Computed values

Formula  Method  Remark  Result
P-3m1 HfTe2(0001) on Im-3m Mo(111)  r2SCAN+rVV10  -  work of separation 1.51 J/m2; minimum atom–atom distance between film and substrate 2.60 angstrom; work function difference (HfTe₂ minus Mo) 0.785 eV
hexagonal Hf₃Al₃C₅(0001)/fcc Au(111) junction  r2SCAN+rVV10  -  work of separation 3.10 J/m2; minimum atom–atom distance between film and substrate 2.45 angstrom; work function difference (Hf₃Al₃C₅ minus Au) -2.35 eV
monoclinic TiO(201̄)/fcc Cu(100) junction, lattice match 3  r2SCAN+rVV10  -  work of separation 2.27 J/m2; minimum atom–atom distance between film and substrate 2.37 angstrom; work function difference (TiO minus Cu) -1.83 eV
orthorhombic YGe₃(001)/γ′-Cu₃Al(001) junction, lattice match 3  r2SCAN+rVV10  -  work of separation 2.12 J/m2; minimum atom–atom distance between film and substrate 2.38 angstrom; work function difference (YGe₃ minus Cu₃Al) -0.795 eV
Fm-3m NbN(100) on P4/nmm Bi2OS2(001)  r2SCAN+rVV10 with HSE06 band edges  this method failed a lab check: a barrier's change between two metals on one substrate  φBp 1.32 eV
monoclinic Ag₂SiS₃(101̄)/hexagonal MoS₂(0001) junction  r2SCAN+rVV10  -  work of separation 0.241 J/m2; minimum atom–atom distance between film and substrate 2.83 angstrom; interfacial dipole 0.254 eV
bcc Nb(100)/pyroxene-type BiGaO₃(001) junction  r2SCAN+rVV10  -  minimum atom–atom distance between film and substrate 1.99 angstrom; interfacial dipole -1.04 eV
tetragonal CuAlS₂(101) on a tetragonal AlInP₂(100) [zincblende (110)] substrate  r2SCAN+rVV10 with HSE06 band edges  -  band offset VBM(CuAlS₂) − VBM(AlInP₂) -0.271 eV; band offset CBM(CuAlS₂) − CBM(AlInP₂) 0.677 eV